Relaxed structures from a DFT study of a C vacancy near the interface of SiO2 on 4H-SiC(11-20)

They can include metastable forms and reference structures, such as a clean host or a free molecule. Learned potentials proposed many of the starting structures, and made any amorphous part.

A periodic cell (C79H4O57Si106, charge -2), relaxed in r2SCAN:
246
Lattice="10.6618 0 0 0 10.0772 0 0.455 0.5969 26.1351" pbc="T T T"
C 8.103 2.117 0.518
Si 2.809 0.158 0.606
C 2.821 2.084 0.574
C 4.556 7.082 0.646
C 6.421 9.521 0.609
Si 8.121 0.211 0.717
Si 4.572 5.193 0.72
C 10.053 7.224 0.737
Si 6.35 7.625 0.664
C 1.089 9.519 0.749
Si 1.018 2.639 0.778
Si 6.328 2.726 0.774
C 0.934 4.534 0.778
C 6.338 4.598 0.814
Si 9.922 5.354 0.794
Si 1.179 7.674 0.89
Si 5.451 0.149 2.16
Si 0.128 0.174 2.23
Si 3.695 2.672 2.188
Si 9.019 2.731 2.151
C 3.686 4.557 2.23
C 7.277 7.106 2.212
Si 3.726 7.721 2.248
Si 9.052 7.773 2.242
C 3.676 9.622 2.157
C 9.019 9.661 2.221
C 5.46 2.038 2.251
C 0.117 2.059 2.26
C 9.029 4.622 2.27
Si 1.914 5.168 2.297
Si 7.25 5.223 2.318
C 1.988 7.039 2.367
Si 2.802 0.168 3.727
C 2.788 2.061 3.722
C 8.13 2.088 3.719
C 6.369 9.615 3.701
Si 8.134 0.193 3.77
Si 1.01 2.685 3.805
Si 6.343 2.676 3.796
C 1.018 4.568 3.818
C 6.35 4.568 3.81
Si 4.583 5.207 3.785
Si 9.911 5.216 3.82
C 4.623 7.103 3.757
C 9.924 7.119 3.782
Si 1.043 7.729 3.832
Si 6.391 7.733 3.771
C 1.025 9.616 3.758
C 3.693 9.613 5.212
Si 5.463 0.147 5.288
Si 0.154 0.179 5.338
C 5.45 2.049 5.306
C 0.119 2.07 5.327
Si 3.676 2.696 5.286
Si 9.003 2.688 5.312
C 3.688 4.577 5.298
C 9.021 4.579 5.338
Si 1.92 5.216 5.348
C 1.933 7.11 5.344
C 7.273 7.09 5.301
Si 3.715 7.733 5.31
Si 9.033 7.743 5.329
C 9.018 9.632 5.312
Si 7.24 5.198 5.351
Si 2.94 0.235 6.832
C 2.771 2.133 6.802
C 8.104 2.055 6.845
Si 4.586 5.192 6.85
C 4.615 7.048 6.798
Si 6.357 7.736 6.835
C 6.293 9.588 6.819
Si 8.058 0.157 6.867
Si 6.302 2.633 6.893
Si 1.015 2.716 6.863
C 6.351 4.543 6.87
C 1.024 4.609 6.88
Si 9.915 5.229 6.873
C 9.938 7.126 6.86
Si 1.073 7.764 6.886
C 1.085 9.644 6.868
C 5.376 2.015 8.399
C 10.787 2.084 8.409
Si 3.661 2.703 8.382
Si 8.999 2.684 8.388
C 3.688 4.592 8.394
C 9.019 4.582 8.395
Si 7.235 5.2 8.401
Si 1.943 5.256 8.409
C 7.249 7.099 8.383
C 1.992 7.169 8.404
Si 9.023 7.742 8.39
Si 3.862 7.782 8.381
C 9.013 9.624 8.383
Si 4.843 10.012 8.387
Si 0.155 10.264 8.396
Si 2.923 0.227 9.941
C 2.762 2.125 9.943
C 8.096 2.054 9.92
Si 6.296 2.636 9.911
C 6.357 4.544 9.939
C 1.029 4.61 9.943
Si 4.59 5.188 9.941
Si 9.919 5.227 9.92
C 9.944 7.123 9.919
Si 6.36 7.736 9.929
Si 1.072 7.766 9.924
C 1.069 9.649 9.926
C 6.274 9.591 9.932
Si 8.048 10.232 9.894
Si 1.01 2.718 9.959
C 4.618 7.045 9.951
Si 8.986 2.685 11.45
Si 3.717 7.721 11.44
C 9.003 9.628 11.444
C 5.428 2.055 11.5
C 10.761 2.091 11.518
Si 3.656 2.689 11.456
C 3.695 4.564 11.489
C 9.034 4.577 11.456
Si 1.934 5.222 11.479
Si 7.253 5.198 11.458
C 1.938 7.114 11.472
C 7.295 7.091 11.456
Si 9.055 7.744 11.452
Si 5.437 10.231 11.467
Si 10.797 10.268 11.456
C 3.678 9.603 11.556
C 2.725 2.034 12.946
C 4.656 7.04 12.928
C 8.077 2.046 13
Si 6.32 2.681 13.036
C 6.377 4.566 13.031
Si 4.6 5.166 13.011
Si 9.948 5.233 12.964
C 9.958 7.115 13.009
Si 6.392 7.74 12.955
Si 1.076 7.751 13.01
C 0.99 9.625 13.022
C 6.314 9.629 13.021
Si 2.76 10.231 13.038
Si 8.087 10.223 12.982
Si 1.012 2.728 13.063
C 1.079 4.626 13.059
Si 8.965 2.731 14.438
Si 3.861 7.687 14.416
Si 3.563 2.594 14.455
C 9.036 4.611 14.485
Si 7.285 5.299 14.498
C 2.075 7.21 14.547
C 7.268 7.158 14.514
Si 9.025 7.703 14.525
C 3.713 9.527 14.542
C 8.99 9.557 14.477
Si 10.694 10.217 14.513
C 5.352 2.038 14.582
C 10.708 2.037 14.593
C 3.723 4.501 14.606
Si 1.99 5.328 14.601
Si 5.452 10.218 14.599
H 8.487 9.933 15.376
H 2.879 2.092 15.664
O 0.961 5.055 15.84
O 4.764 7.253 15.759
O 5.473 2.7 15.9
O 6.439 5.01 15.875
Si 10.015 5.316 15.912
O 9.704 6.927 15.864
O 3.085 9.443 15.896
O 0.576 9.48 15.874
O 6.201 9.462 15.871
O 8.436 2.348 15.971
O 0.327 2.428 16.011
Si 4.989 4.291 15.987
Si 6.3 7.814 15.973
Si 1.784 8.402 15.971
Si 9.67 2.813 16.939
O 9.599 4.432 17.229
O 4.361 4.622 17.437
O 6.943 7.475 17.442
O 1.627 7.592 17.361
O 9.656 2.074 18.349
Si 1.725 7.785 18.948
Si 7.168 8.117 18.914
Si 4.559 4.278 18.985
O 8.61 8.875 18.984
O 3.306 8.027 19.217
O 5.862 9.055 19.156
O 4.006 2.81 19.294
O 6.125 4.316 19.367
O 0.638 8.919 19.372
O 3.708 10.425 19.619
O 1.399 6.468 19.847
Si 9.312 2.114 19.918
O 3.754 5.315 19.906
Si 4.406 9.016 19.851
Si 9.838 9.209 20.009
Si 3.305 1.74 20.246
O 7.761 2.442 20.185
O 7.203 7.08 20.151
O 1.713 1.988 20.252
O 9.694 0.663 20.473
O 10.171 3.207 20.737
Si 6.872 3.694 20.662
Si 2.47 5.699 20.799
Si 0.993 2.973 21.315
O 7.744 4.863 21.337
O 1.753 4.394 21.403
O 9.73 8.397 21.393
O 4.593 8.642 21.412
Si 7.179 6.349 21.593
O 3.724 1.771 21.803
O 5.793 3.257 21.757
O 3.019 6.609 22.026
O 5.657 6.353 22.158
Si 4.412 7.365 22.39
Si 5.001 2.207 22.676
O 8.112 7.003 22.735
O 1.015 2.295 22.792
Si 8.992 8.354 22.826
O 5.916 0.93 22.975
O 7.997 9.586 23.114
Si 7.204 0.667 23.925
O 8.084 2.034 23.92
O 4.415 7.89 23.906
O 4.528 2.899 24.038
O 10.043 3.772 24.039
O 10.136 8.28 23.968
Si 0.861 3.136 24.17
O 2.228 4.024 24.327
O 7.601 4.567 24.431
Si 8.648 3.306 24.759
Si 3.637 3.67 25.132
Si 3.967 8.354 25.382
Si 10.302 8.98 25.416
O 3.864 9.994 25.448
O 6.479 10.465 25.368
O 4.324 5.099 25.52
Si 7.772 5.793 25.515
O 7.455 7.417 25.457
O 0.963 9.96 25.52
O 9.145 10.115 25.515
O 0.76 2.457 25.635
H 6.022 2.891 25.735
O 9.383 5.647 25.683
O 2.476 7.747 25.696
H 1.916 5.531 26.045

A periodic cell (C79H4O57Si106, charge -1, net moment 1 μB), relaxed in r2SCAN:
246
Lattice="10.6618 0 0 0 10.0772 0 0.455 0.5969 26.1351" pbc="T T T"
C 8.114 2.088 0.525
Si 2.816 0.125 0.639
C 2.834 2.047 0.595
C 6.428 9.494 0.615
Si 8.132 0.184 0.719
Si 4.579 5.158 0.727
C 4.56 7.048 0.654
C 10.058 7.193 0.736
Si 6.352 7.597 0.661
Si 1.03 2.603 0.781
Si 6.338 2.696 0.778
C 0.941 4.5 0.781
C 6.345 4.568 0.817
Si 9.93 5.323 0.79
C 1.098 9.484 0.766
Si 1.183 7.639 0.892
Si 9.033 2.702 2.148
Si 0.144 0.141 2.243
Si 5.459 0.121 2.172
Si 3.706 2.634 2.206
C 3.691 4.517 2.241
C 7.28 7.08 2.214
Si 9.057 7.744 2.236
C 3.686 9.587 2.209
C 9.03 9.631 2.229
C 0.132 2.026 2.271
C 5.473 2.01 2.263
C 9.037 4.593 2.269
Si 1.92 5.131 2.296
Si 7.257 5.197 2.313
Si 3.728 7.682 2.251
C 1.991 7.002 2.371
C 8.149 2.061 3.725
C 6.376 9.589 3.721
Si 2.82 0.13 3.794
Si 8.148 0.168 3.768
C 2.806 2.021 3.758
Si 1.029 2.648 3.812
Si 6.363 2.653 3.795
C 1.026 4.531 3.821
C 6.359 4.544 3.813
Si 4.582 5.157 3.791
Si 9.921 5.187 3.811
C 4.621 7.056 3.756
C 9.924 7.089 3.781
Si 1.048 7.689 3.833
Si 6.385 7.706 3.761
C 1.046 9.576 3.78
Si 0.177 0.14 5.344
Si 5.476 0.136 5.293
C 0.15 2.028 5.339
C 5.482 2.031 5.322
Si 3.691 2.61 5.339
Si 9.038 2.669 5.301
C 3.689 4.516 5.322
C 9.027 4.557 5.329
Si 7.251 5.195 5.335
C 7.261 7.091 5.3
Si 3.716 7.691 5.292
Si 9.027 7.718 5.315
C 3.722 9.566 5.315
C 9.04 9.607 5.307
Si 1.922 5.167 5.351
C 1.927 7.066 5.353
Si 8.134 0.162 6.845
C 8.139 2.056 6.84
Si 4.586 5.177 6.843
C 4.607 7.038 6.788
C 9.898 7.084 6.848
Si 6.352 7.723 6.833
C 6.365 9.611 6.83
C 2.835 1.96 6.899
Si 1.057 2.624 6.888
Si 6.369 2.688 6.857
C 1.029 4.529 6.874
C 6.367 4.567 6.86
Si 9.917 5.188 6.863
Si 1.008 7.706 6.873
C 1.039 9.582 6.895
Si 2.955 9.973 7.084
Si 3.58 7.793 8.179
Si 5.405 0.249 8.357
C 5.486 2.131 8.402
C 10.786 2.06 8.423
Si 3.686 2.694 8.391
Si 9.016 2.694 8.389
C 3.681 4.584 8.383
C 9.016 4.583 8.395
Si 1.898 5.192 8.405
Si 7.241 5.223 8.391
C 1.858 7.057 8.396
C 7.238 7.116 8.373
Si 9.012 7.737 8.382
C 9.006 9.624 8.389
Si 10.791 10.241 8.402
C 4.528 7.208 9.814
Si 2.793 0.253 9.88
C 2.77 2.137 9.938
C 8.111 2.095 9.932
Si 6.341 2.738 9.939
C 6.339 4.631 9.935
Si 9.904 5.234 9.922
Si 4.554 5.274 9.89
C 9.902 7.128 9.923
Si 1.017 7.751 9.921
Si 6.324 7.777 9.878
C 6.314 9.659 9.905
Si 8.098 10.275 9.909
Si 0.999 2.715 9.965
C 1.008 4.594 9.954
C 0.996 9.642 9.95
Si 3.655 2.74 11.442
C 7.246 7.15 11.425
Si 3.677 7.774 11.383
Si 9.022 7.772 11.448
C 3.661 9.655 11.449
Si 5.42 10.295 11.442
C 5.43 2.113 11.481
C 10.755 2.108 11.526
Si 8.989 2.724 11.465
C 3.687 4.626 11.455
C 9.013 4.614 11.459
Si 1.914 5.248 11.474
Si 7.236 5.255 11.458
C 1.909 7.14 11.456
C 8.981 9.656 11.457
Si 10.764 10.286 11.475
C 2.722 2.084 12.925
C 4.627 7.09 12.873
Si 6.361 7.787 12.936
C 8.066 2.087 13.002
Si 6.313 2.731 13.035
C 6.36 4.616 13.021
Si 4.582 5.214 12.994
Si 9.931 5.269 12.968
C 9.931 7.152 13
Si 1.054 7.783 13.001
C 0.982 9.658 13.018
C 6.285 9.676 12.985
Si 2.747 10.28 12.978
Si 8.064 10.266 12.985
Si 1.002 2.763 13.065
C 1.063 4.661 13.053
Si 3.552 2.64 14.444
Si 8.956 2.769 14.446
Si 3.837 7.726 14.375
C 9.018 4.65 14.483
Si 7.267 5.343 14.493
C 2.056 7.247 14.526
C 7.241 7.203 14.491
Si 9.001 7.743 14.522
C 3.701 9.566 14.476
C 8.97 9.598 14.471
Si 10.681 10.253 14.517
C 5.339 2.082 14.566
C 10.703 2.074 14.594
C 3.71 4.546 14.591
Si 1.974 5.368 14.597
Si 5.428 10.263 14.573
H 8.477 9.973 15.375
H 2.863 2.137 15.649
O 4.737 7.301 15.717
O 0.943 5.1 15.831
O 3.04 9.519 15.808
O 6.176 9.506 15.837
O 5.465 2.74 15.88
O 6.418 5.058 15.866
Si 9.996 5.354 15.915
O 9.676 6.964 15.856
O 0.54 9.498 15.876
O 8.433 2.381 15.975
O 0.323 2.469 16.006
Si 4.973 4.329 15.986
Si 6.273 7.858 15.958
Si 1.769 8.443 15.953
Si 9.668 2.846 16.947
O 9.587 4.466 17.227
O 1.66 7.631 17.34
O 4.347 4.637 17.437
O 6.913 7.521 17.421
O 9.666 2.102 18.349
Si 1.736 7.786 18.939
Si 7.155 8.138 18.91
Si 4.552 4.261 18.984
O 8.606 8.878 18.974
O 3.321 8.002 19.221
O 5.853 9.079 19.162
O 4.039 2.772 19.262
O 6.116 4.32 19.364
O 0.638 8.912 19.356
O 3.652 10.404 19.621
O 1.398 6.461 19.82
Si 9.31 2.116 19.919
O 3.725 5.264 19.918
Si 4.396 9.018 19.858
Si 9.839 9.205 19.998
O 7.19 7.084 20.132
Si 3.303 1.741 20.235
O 1.72 2.038 20.24
O 7.756 2.44 20.17
O 9.7 0.661 20.455
Si 6.87 3.691 20.654
O 10.158 3.202 20.757
Si 2.451 5.698 20.801
Si 0.986 2.986 21.325
O 7.742 4.865 21.32
O 1.711 4.422 21.44
O 9.733 8.397 21.385
O 4.592 8.653 21.42
Si 7.174 6.35 21.575
O 3.732 1.771 21.789
O 5.805 3.248 21.762
O 3.013 6.621 22.012
O 5.653 6.354 22.144
Si 4.409 7.365 22.384
Si 5.008 2.193 22.671
O 8.112 6.995 22.72
O 1.025 2.28 22.79
Si 8.998 8.341 22.818
O 5.917 0.911 22.977
O 8.003 9.569 23.123
Si 7.203 0.647 23.926
O 8.09 2.008 23.928
O 4.417 7.874 23.909
O 4.538 2.868 24.045
O 10.142 8.26 23.964
O 10.055 3.745 24.054
Si 0.871 3.104 24.177
O 2.239 3.989 24.347
O 7.605 4.538 24.434
Si 8.656 3.28 24.759
Si 3.649 3.633 25.141
Si 3.972 8.323 25.388
Si 10.313 8.952 25.413
O 6.487 10.446 25.378
O 4.33 5.063 25.534
Si 7.776 5.766 25.513
O 7.457 7.389 25.46
O 0.978 9.929 25.535
O 3.884 9.962 25.49
O 9.158 10.087 25.524
O 0.771 2.42 25.643
H 6.027 2.857 25.745
O 9.386 5.62 25.684
O 2.481 7.715 25.701
H 1.925 5.494 26.048

A periodic cell (C79H4O57Si106, charge -1, net moment 1 μB), relaxed in r2SCAN:
246
Lattice="10.6618 0 0 0 10.0772 0 0.455 0.5969 26.1351" pbc="T T T"
C 8.124 2.094 0.531
C 2.844 2.054 0.605
C 6.439 9.5 0.619
Si 2.828 0.132 0.66
Si 8.143 0.19 0.724
Si 4.589 5.165 0.738
C 4.571 7.055 0.667
C 10.071 7.199 0.744
Si 6.363 7.603 0.669
Si 1.04 2.61 0.79
Si 6.349 2.702 0.784
C 0.953 4.507 0.79
C 6.356 4.574 0.824
Si 9.94 5.33 0.797
C 1.109 9.49 0.778
Si 1.195 7.646 0.904
Si 5.471 0.126 2.178
Si 3.716 2.64 2.215
Si 9.043 2.707 2.154
C 7.292 7.086 2.22
Si 9.069 7.75 2.243
C 3.698 9.595 2.236
C 9.042 9.637 2.235
Si 0.157 0.148 2.254
C 0.142 2.032 2.279
C 5.483 2.015 2.267
C 3.703 4.525 2.252
C 9.047 4.599 2.276
Si 1.931 5.139 2.305
Si 7.268 5.202 2.319
Si 3.741 7.691 2.268
C 2.004 7.009 2.382
C 8.156 2.067 3.729
C 6.387 9.594 3.724
Si 2.834 0.136 3.835
Si 8.16 0.173 3.773
C 2.815 2.028 3.767
Si 1.038 2.655 3.819
Si 6.37 2.657 3.799
C 1.037 4.538 3.83
C 6.368 4.548 3.819
Si 4.593 5.172 3.801
Si 9.933 5.193 3.818
C 4.632 7.072 3.778
C 9.941 7.094 3.786
Si 1.063 7.698 3.844
Si 6.399 7.711 3.768
C 1.062 9.585 3.791
Si 5.478 0.136 5.293
C 0.156 2.037 5.346
C 5.483 2.032 5.321
Si 3.696 2.631 5.337
Si 9.044 2.672 5.305
C 3.699 4.532 5.327
C 9.039 4.56 5.336
Si 7.263 5.188 5.34
C 7.284 7.083 5.3
Si 3.723 7.715 5.321
Si 9.05 7.721 5.321
C 9.066 9.61 5.304
Si 0.199 0.146 5.354
Si 1.932 5.181 5.358
C 1.942 7.078 5.365
C 3.72 9.585 5.388
Si 8.156 0.161 6.83
C 8.14 2.054 6.839
C 4.628 7.041 6.803
Si 6.38 7.711 6.825
C 6.416 9.594 6.788
C 2.823 2.023 6.89
Si 1.05 2.653 6.892
Si 6.362 2.67 6.859
C 1.036 4.554 6.885
C 6.371 4.555 6.865
Si 4.596 5.177 6.85
Si 9.925 5.197 6.87
C 9.923 7.092 6.86
Si 1.04 7.725 6.887
C 1.054 9.594 6.915
Si 2.923 10.146 7.249
Si 3.718 7.759 8.275
Si 5.439 10.22 8.273
C 5.461 2.069 8.392
C 10.78 2.064 8.422
Si 3.679 2.704 8.396
Si 9.012 2.69 8.388
C 3.694 4.588 8.394
C 9.019 4.579 8.397
Si 1.918 5.215 8.414
Si 7.244 5.208 8.395
C 1.919 7.103 8.409
C 7.249 7.102 8.375
Si 9.019 7.733 8.384
C 8.996 9.618 8.383
Si 10.769 10.241 8.407
Si 2.658 0.268 9.768
C 2.749 2.148 9.935
C 8.103 2.078 9.926
Si 6.329 2.7 9.928
C 6.345 4.594 9.933
Si 4.57 5.236 9.914
Si 9.9 5.23 9.924
C 4.572 7.137 9.866
C 9.904 7.12 9.924
Si 6.343 7.748 9.891
Si 1.015 7.756 9.929
C 6.302 9.63 9.881
Si 8.085 10.261 9.899
Si 0.987 2.726 9.964
C 1.006 4.605 9.953
C 0.922 9.637 9.973
C 3.628 9.646 11.343
Si 3.639 2.724 11.44
C 7.253 7.127 11.432
Si 3.673 7.759 11.379
Si 5.392 10.279 11.402
C 5.415 2.095 11.471
C 10.739 2.104 11.524
Si 8.975 2.713 11.463
C 3.679 4.605 11.463
C 9.009 4.602 11.459
Si 1.909 5.24 11.478
Si 7.233 5.232 11.459
C 1.906 7.132 11.459
Si 9.021 7.76 11.452
C 8.95 9.644 11.459
Si 10.724 10.28 11.485
C 2.707 2.066 12.917
C 4.617 7.078 12.875
Si 6.351 7.772 12.932
Si 2.731 10.264 12.918
C 8.049 2.075 13
Si 6.296 2.715 13.026
C 6.349 4.601 13.02
Si 4.571 5.201 12.996
Si 9.923 5.257 12.969
C 9.925 7.141 13.003
Si 1.045 7.774 13.002
C 0.964 9.649 13.014
C 6.254 9.661 12.959
Si 8.034 10.254 12.978
Si 0.988 2.751 13.062
C 1.055 4.65 13.055
Si 3.535 2.625 14.437
Si 8.941 2.757 14.445
Si 3.825 7.714 14.371
C 3.686 9.552 14.427
C 9.005 4.639 14.482
Si 7.254 5.332 14.493
C 2.045 7.236 14.525
C 7.227 7.194 14.49
Si 8.988 7.734 14.521
C 8.948 9.589 14.462
Si 10.664 10.243 14.515
Si 5.406 10.252 14.548
C 5.321 2.069 14.555
C 10.689 2.064 14.592
C 3.698 4.533 14.592
Si 1.962 5.357 14.599
H 8.46 9.964 15.369
H 2.847 2.13 15.645
O 4.719 7.306 15.723
O 2.993 9.548 15.741
O 0.93 5.094 15.833
O 6.155 9.503 15.816
O 5.46 2.724 15.868
O 6.404 5.049 15.865
Si 9.983 5.345 15.914
O 9.661 6.954 15.857
Si 1.752 8.444 15.938
O 0.504 9.479 15.878
O 8.422 2.37 15.976
O 0.311 2.46 16.002
Si 4.963 4.311 15.984
Si 6.258 7.857 15.955
Si 9.658 2.838 16.946
O 9.573 4.458 17.226
O 1.678 7.645 17.336
O 4.343 4.621 17.437
O 6.905 7.532 17.42
O 9.665 2.099 18.351
Si 1.747 7.794 18.936
Si 7.156 8.143 18.911
Si 4.555 4.261 18.987
O 8.613 8.872 18.975
O 3.332 8.008 19.221
O 5.861 9.093 19.168
O 4.039 2.776 19.275
O 6.121 4.318 19.362
O 0.645 8.915 19.354
O 3.657 10.408 19.632
O 1.409 6.468 19.816
Si 9.313 2.117 19.922
O 3.737 5.273 19.92
Si 4.405 9.023 19.865
Si 9.846 9.205 19.999
O 7.184 7.088 20.133
Si 3.306 1.743 20.248
O 7.76 2.443 20.175
O 1.723 2.035 20.251
O 9.701 0.661 20.456
Si 6.874 3.696 20.656
O 10.162 3.203 20.759
Si 2.46 5.705 20.8
Si 0.99 2.991 21.329
O 7.745 4.872 21.319
O 1.718 4.428 21.435
O 9.745 8.4 21.388
O 4.601 8.655 21.425
Si 7.178 6.357 21.579
O 3.739 1.775 21.802
O 5.809 3.256 21.765
O 3.02 6.625 22.015
O 5.66 6.359 22.156
Si 4.415 7.37 22.393
Si 5.018 2.2 22.678
O 8.121 7.002 22.72
O 1.032 2.29 22.797
Si 9.009 8.347 22.821
O 5.93 0.92 22.981
O 8.015 9.575 23.126
Si 7.216 0.654 23.929
O 8.104 2.015 23.933
O 4.421 7.885 23.918
O 10.153 8.266 23.969
O 4.551 2.875 24.053
O 10.066 3.755 24.063
Si 0.882 3.113 24.184
O 2.251 3.995 24.354
O 7.616 4.544 24.44
Si 8.668 3.287 24.765
Si 3.66 3.638 25.15
Si 3.984 8.33 25.401
Si 10.327 8.958 25.419
O 6.5 10.452 25.381
O 4.34 5.069 25.545
Si 7.785 5.772 25.52
O 7.465 7.394 25.465
O 0.991 9.936 25.546
O 3.9 9.969 25.513
O 9.17 10.092 25.529
O 0.782 2.428 25.65
H 6.039 2.864 25.749
O 9.396 5.628 25.692
O 2.493 7.722 25.712
H 1.937 5.501 26.057

A periodic cell (C79H4O57Si106, charge -1, net moment 1 μB), relaxed in r2SCAN:
246
Lattice="10.6618 0 0 0 10.0772 0 0.455 0.5969 26.1351" pbc="T T T"
C 8.124 2.132 0.517
Si 2.829 0.173 0.62
C 2.843 2.098 0.581
C 6.442 9.538 0.607
Si 8.144 0.228 0.711
Si 4.589 5.208 0.723
C 4.572 7.097 0.661
C 10.071 7.239 0.739
Si 6.365 7.642 0.663
Si 1.039 2.652 0.774
Si 6.35 2.743 0.766
C 0.953 4.549 0.778
C 6.355 4.615 0.812
Si 9.94 5.37 0.788
C 1.111 9.531 0.756
Si 1.196 7.687 0.895
Si 9.041 2.747 2.14
Si 0.154 0.189 2.232
Si 5.474 0.168 2.153
C 5.482 2.057 2.248
Si 3.717 2.689 2.186
C 3.704 4.574 2.24
C 7.291 7.124 2.217
Si 9.068 7.789 2.238
C 3.7 9.639 2.186
C 9.043 9.676 2.221
C 0.14 2.074 2.261
C 9.046 4.638 2.267
Si 1.93 5.182 2.296
Si 7.267 5.242 2.31
Si 3.741 7.736 2.261
C 2.003 7.052 2.376
C 2.813 2.083 3.731
C 8.153 2.106 3.714
C 6.395 9.634 3.7
Si 2.829 0.189 3.753
Si 8.166 0.212 3.76
Si 1.032 2.698 3.8
Si 6.368 2.7 3.781
C 1.033 4.581 3.82
C 6.365 4.59 3.809
Si 4.596 5.229 3.791
Si 9.926 5.231 3.812
C 4.631 7.126 3.785
C 9.934 7.133 3.785
Si 1.058 7.739 3.837
Si 6.401 7.751 3.768
C 1.06 9.628 3.765
Si 0.201 0.181 5.337
Si 5.493 0.179 5.255
C 0.145 2.072 5.323
C 5.476 2.076 5.3
Si 3.7 2.722 5.286
Si 9.033 2.705 5.295
C 3.704 4.611 5.318
C 9.031 4.595 5.332
Si 1.926 5.225 5.35
Si 7.252 5.224 5.341
C 7.268 7.117 5.31
Si 3.714 7.758 5.337
Si 9.044 7.752 5.327
C 3.721 9.638 5.273
C 9.067 9.642 5.3
C 1.938 7.119 5.358
Si 8.146 0.181 6.828
C 2.801 2.136 6.805
C 8.131 2.076 6.827
Si 6.356 7.745 6.846
C 6.397 9.621 6.769
Si 2.99 0.264 6.914
Si 1.027 2.705 6.861
Si 6.348 2.696 6.852
C 1.027 4.592 6.876
C 6.35 4.593 6.864
Si 4.573 5.246 6.88
Si 9.92 5.226 6.87
C 9.931 7.125 6.861
C 4.57 7.153 6.89
Si 1.063 7.75 6.896
C 1.121 9.635 6.894
Si 5.31 10.214 8.199
C 5.45 2.062 8.371
C 10.788 2.061 8.398
Si 3.679 2.689 8.371
Si 9.013 2.686 8.38
C 3.687 4.578 8.404
C 9.018 4.576 8.39
Si 1.92 5.215 8.418
Si 7.24 5.208 8.4
C 1.916 7.103 8.427
C 7.242 7.104 8.383
Si 9.018 7.73 8.391
C 9.011 9.618 8.371
Si 10.802 10.242 8.398
Si 3.691 7.838 8.528
C 2.787 1.993 9.88
C 8.106 2.052 9.913
Si 1.019 2.655 9.946
Si 6.327 2.661 9.92
C 1.023 4.554 9.948
C 6.352 4.553 9.933
Si 4.575 5.181 9.944
Si 9.907 5.191 9.927
C 9.898 7.083 9.931
Si 1.003 7.713 9.944
Si 6.336 7.724 9.913
C 6.256 9.611 9.857
Si 2.753 10.082 9.862
Si 8.066 10.236 9.886
C 4.595 7.047 9.965
C 0.939 9.593 9.964
Si 3.644 2.632 11.419
C 7.256 7.09 11.447
C 8.949 9.605 11.448
Si 5.401 10.226 11.429
C 5.427 2.042 11.473
C 10.752 2.06 11.511
Si 8.983 2.671 11.456
C 3.675 4.522 11.47
C 9.015 4.559 11.459
Si 1.915 5.185 11.483
Si 7.236 5.191 11.462
C 1.909 7.08 11.475
Si 3.689 7.688 11.459
Si 9.02 7.72 11.46
C 3.648 9.571 11.484
Si 10.735 10.239 11.48
C 2.71 2.007 12.915
C 4.624 7.004 12.934
C 8.06 2.026 12.995
Si 6.306 2.664 13.028
C 6.357 4.548 13.023
Si 4.573 5.129 13.009
Si 9.927 5.21 12.972
C 9.927 7.094 13.01
Si 1.047 7.722 13.018
Si 6.354 7.718 12.955
C 0.961 9.597 13.02
C 6.268 9.608 12.981
Si 2.731 10.207 12.992
Si 8.044 10.204 12.982
Si 0.995 2.701 13.06
C 1.058 4.599 13.059
Si 3.54 2.567 14.435
Si 8.947 2.708 14.442
Si 3.831 7.658 14.421
C 9.012 4.59 14.484
Si 7.26 5.279 14.498
C 7.235 7.14 14.508
C 2.046 7.184 14.549
Si 8.993 7.683 14.53
C 3.684 9.501 14.498
C 8.954 9.539 14.469
Si 10.665 10.194 14.517
C 5.329 2.017 14.562
C 10.692 2.014 14.59
C 3.697 4.471 14.6
Si 1.965 5.302 14.606
Si 5.414 10.199 14.572
H 8.458 9.916 15.371
H 2.848 2.051 15.633
O 0.934 5.034 15.84
O 4.733 7.246 15.765
O 6.172 9.45 15.835
O 3.031 9.452 15.835
O 5.451 2.669 15.88
O 6.41 4.986 15.868
Si 9.988 5.295 15.917
O 9.673 6.905 15.862
O 0.527 9.445 15.877
O 8.424 2.32 15.971
O 0.312 2.41 16.002
Si 4.964 4.258 15.989
Si 6.272 7.803 15.975
Si 1.751 8.386 15.968
Si 9.658 2.788 16.943
O 9.573 4.407 17.227
O 4.342 4.592 17.434
O 6.929 7.481 17.436
O 1.629 7.587 17.363
O 9.662 2.053 18.35
Si 7.163 8.122 18.916
Si 4.554 4.274 18.992
Si 1.726 7.79 18.954
O 8.609 8.872 18.977
O 3.309 8.029 19.213
O 5.858 9.061 19.151
O 4.023 2.802 19.309
O 6.121 4.334 19.363
O 0.636 8.927 19.362
O 3.7 10.423 19.633
Si 9.31 2.11 19.92
O 3.741 5.313 19.901
O 1.396 6.48 19.859
Si 4.406 9.017 19.855
Si 9.836 9.208 20.006
O 7.76 2.454 20.168
O 7.197 7.089 20.154
Si 3.308 1.74 20.26
O 1.718 1.997 20.257
O 9.682 0.659 20.48
O 10.17 3.203 20.739
Si 6.875 3.705 20.653
Si 2.467 5.705 20.807
Si 0.992 2.979 21.318
O 7.75 4.87 21.333
O 1.744 4.403 21.414
O 9.737 8.393 21.389
O 4.6 8.64 21.413
Si 7.185 6.355 21.597
O 3.728 1.775 21.817
O 5.799 3.264 21.751
O 3.028 6.608 22.034
O 5.667 6.355 22.171
Si 4.42 7.366 22.395
Si 5.013 2.216 22.675
O 8.12 7.009 22.741
O 1.022 2.3 22.796
Si 9.005 8.358 22.824
O 5.931 0.94 22.977
O 8.015 9.593 23.121
Si 7.221 0.678 23.919
O 8.104 2.044 23.92
O 4.427 7.9 23.913
O 4.553 2.91 24.043
O 10.064 3.791 24.047
O 10.152 8.289 23.968
Si 0.878 3.145 24.17
O 2.247 4.03 24.333
O 7.616 4.579 24.432
Si 8.667 3.32 24.75
Si 3.658 3.681 25.13
Si 3.984 8.366 25.387
Si 10.325 8.993 25.411
O 6.501 10.483 25.371
O 4.338 5.112 25.53
Si 7.788 5.81 25.508
O 7.469 7.434 25.461
O 0.989 9.971 25.527
O 3.892 10.006 25.472
O 9.171 10.13 25.517
O 0.779 2.468 25.639
H 6.041 2.903 25.732
O 9.399 5.668 25.681
O 2.495 7.758 25.707
H 1.936 5.544 26.045
